Simulation summary

r²SCAN on HSE06 geometries run on 4H-silicon carbide, silicon–gallium complex (Si_C–Ga_Si), 4H polytype, charge 0, spin 1/2, on the hexagonal site of Si and the quasi-cubic site of C, about Cs symmetry, nucleus: C with 4 Si at 1.87 to 1.89 Å, 3.1 Å from the atom with the most spin finished: net spin within the atom's Voronoi cell = 0.028 electrons